revTPSS gives 3R-MoTe2 (R3m) (at 1 GPa) (remark: doubtful: it includes the strain energy of another functional's geometry) an enthalpy relative to the trigonal prismatic (2H) structure of 6.99 meV/atom.
PET-OMat-S (machine-learned potential) gives niobium disulfide (R3m) (at 8 GPa) (remark: doubtful: it includes the strain energy of another functional's geometry) an enthalpy relative to the trigonal prismatic (2H) structure of -11.10 meV/atom.